Simulation summary

face-centered cubic Pt, Cᵢ, in the most stable geometry along its diffusion pathway by PBEsol (remark: this method missed its lab check) -> relaxation volume ΔV_rel 10.9 Å3
bixbyite In₂O₃, Beᵢ, in the most stable geometry along its diffusion pathway by HSE06 (remark: a rival form or path lies close; not checked against measurements) -> Ω_rel for q = +2 with E_F at the valence-band maximum 11.5 Å3, relaxation volume at charge +2, Fermi level at the bottom of the conduction band 23.3 Å3
wurtzite GaN, Ruᵢ, most stable geometry for each charge state by r2SCAN (remark: the spin is unsure; not checked against measurements) -> defect relaxation volume for q = 0 21.5 Å3, dE_f/dε for biaxial strain in the (001) plane, tension positive, q = 0 -326 meV/%, strain derivative of the defect formation energy for uniaxial stress along [100] (tensile strain positive), charge state 0, minimum over defect orientations -114 meV/%, highest slope of formation energy vs. tensile strain among defect orientations, uniaxial stress along [100], charge 0 -103 meV/%
zinc-blende GaAs in F-43m, vacancy of As, in its lowest form at each charge by DD-r²SCAN -> Ω_rel for q = -1 with E_F at the valence-band maximum -25.0 Å3, relaxation volume at charge -1, Fermi level at the bottom of the conduction band -43.3 Å3, lower bound over defect orientations of the formation energy change per unit tensile biaxial strain in the (001) plane, charge -1, Fermi level at VBM 42 meV/%, upper bound over defect orientations of the formation energy change per unit tensile biaxial strain in the (001) plane, charge -1, Fermi level at VBM 317 meV/%, minimum ∂E_form/∂ε over orientations, uniaxial tension along [110] with lateral relaxation, charge state -1, Fermi level at E_v 21 meV/%, max. dE_f/dε over orientations (uniaxial stress ∥ [110], tensile ε > 0, q = -1, E_F = E_VBM) 156 meV/%